Simulation summary

r²SCAN run on InP [F-43m], [211] tensile deformation with full transverse and shear relaxation (remark: not checked against measurements) finished: nominal tensile strain at the stress maximum = 20 %